Computed values

formula & space group & functional & result & experiment \\
\hline
monoclinic YZr$_5$N$_4$ & C2/m, no. 12 & phonons alone in r²SCAN, at 300 K & electron λ$_{mfp}$ (300 K, r2SCAN, any SOC correction applied) 4.3 nm; intrinsic (phonon-limited) resistivity ρ$_e$-ph at T = 300 K (r²SCAN plus SOC correction, if any) 52.01 micro-ohm cm & - \\
hexagonal Ba$_2$C$_{12}$HF & P$\bar{6}$m2, no. 187 & phonons alone in r²SCAN, at 300 K & electron λ$_{mfp}$ (300 K, r2SCAN, any SOC correction applied) 19.2 nm; intrinsic (phonon-limited) resistivity ρ$_e$-ph at T = 300 K (r²SCAN plus SOC correction, if any) 9.93 micro-ohm cm & - \\
hexagonal WRu$_7$ & P$\bar{6}$m2, no. 187 & the Boltzmann equation for a metal (on r²SCAN's electron-phonon coupling, with PBEsol's spin-orbit correction) & electron λ$_{mfp}$ (300 K, r2SCAN, any SOC correction applied) 6.9 nm; intrinsic (phonon-limited) resistivity ρ$_e$-ph at T = 300 K (r²SCAN plus SOC correction, if any) 15.37 micro-ohm cm; electrical resistivity of a square nanowire 8 nm wide at 300 K (r2SCAN, with any SOC correction) 21.1 micro-ohm cm; Drude momentum relaxation time of electrons at 300 K in r2SCAN, with any spin-orbit coupling correction included 9.6 fs; resistivity anisotropy ρ$_{max}$/ρ$_{min}$ 1.19; phonon-limited electrical resistivity at 300 K in the lowest-resistivity direction 13.73 micro-ohm cm & - \\
orthorhombic Rh$_3$Zn$_2$Al & Cmmm, no. 65 & phonons alone in r²SCAN, at 300 K & electron λ$_{mfp}$ (300 K, r2SCAN, any SOC correction applied) 24.3 nm; intrinsic (phonon-limited) resistivity ρ$_e$-ph at T = 300 K (r²SCAN plus SOC correction, if any) 4.43 micro-ohm cm & - \\
rhombohedral Y$_2$N & R$\bar{3}$m, no. 166 & phonons alone in r²SCAN, at 300 K & electron λ$_{mfp}$ (300 K, r2SCAN, any SOC correction applied) 3.8 nm; intrinsic (phonon-limited) resistivity ρ$_e$-ph at T = 300 K (r²SCAN plus SOC correction, if any) 45.94 micro-ohm cm & - \\
Ta & Im-3m & the Boltzmann equation for a metal (on r²SCAN's electron-phonon coupling, with PBEsol's spin-orbit correction) & electron λ$_{mfp}$ (300 K, r2SCAN, any SOC correction applied) 3.2 nm; resistivity due to electron-phonon scattering at 300 K 14.95 micro-ohm cm; electrical resistivity of a square nanowire 8 nm wide at 300 K (r2SCAN, with any SOC correction) 20.6 micro-ohm cm; Drude momentum relaxation time of electrons at 300 K in r2SCAN, with any spin-orbit coupling correction included 4.3 fs; r2SCAN electrical resistivity anisotropy ratio (max/min, including any SOC correction) 1.00; minimum over directions of the phonon-limited resistivity ρ at 300 K (r2SCAN, with SOC correction if any) 14.95 micro-ohm cm & resistivity 13.5 μΩ cm (body-centered cubic, 293 K) \\
orthorhombic Pd$_5$Ag$_3$Au$_4$ & Pmm2, no. 25 & the Boltzmann equation for a metal (on r²SCAN's electron-phonon coupling, with PBEsol's spin-orbit correction) & electron λ$_{mfp}$ (300 K, r2SCAN, any SOC correction applied) 59.3 nm; intrinsic (phonon-limited) resistivity ρ$_e$-ph at T = 300 K (r²SCAN plus SOC correction, if any) 4.17 micro-ohm cm; electrical resistivity of a square nanowire 8 nm wide at 300 K (r2SCAN, with any SOC correction) 37.0 micro-ohm cm; Drude scattering time τ at 300 K 74.8 fs; r2SCAN electrical resistivity anisotropy ratio (max/min, including any SOC correction) 1.61; minimum over directions of the phonon-limited resistivity ρ at 300 K (r2SCAN, with SOC correction if any) 3.63 micro-ohm cm & - \\
hexagonal Ta$_5$N$_6$ & P6$_3$/mcm, no. 193 & the Boltzmann equation for a metal (on r²SCAN's electron-phonon coupling, with PBEsol's spin-orbit correction) & electron λ$_{mfp}$ (300 K, r2SCAN, any SOC correction applied) 1.3 nm; resistivity due to electron-phonon scattering at 300 K 156.53 micro-ohm cm; electrical resistivity of a square nanowire 8 nm wide at 300 K (r2SCAN, with any SOC correction) 132.0 micro-ohm cm; Drude momentum relaxation time of electrons at 300 K in r2SCAN, with any spin-orbit coupling correction included 3.7 fs; r2SCAN electrical resistivity anisotropy ratio (max/min, including any SOC correction) 1.50; minimum over directions of the phonon-limited resistivity ρ at 300 K (r2SCAN, with SOC correction if any) 121.73 micro-ohm cm & - \\